Calculated properties

At the rev-vdW-DF2 level, ZnEt2 adsorbed on bare cubic TaN(100), distorted (molecular adsorption, coverage 0.65 nm⁻²) (remark: the thin slab distorts; the surface is metastable, as it has a lower form) shows a shortest Zn_ads–Ta_surf bond distance of 2.80 Å.